formula  symmetry  system  functional  enthalpy of formation [eV atom⁻¹]
Cu₅V₂O₁₀  P2₁/c, No. 14  -  r2SCAN+U  -1.45
CuGe₆₄Cl  R3m, No. 160  without spin polarization  DFT-r2SCAN  0.06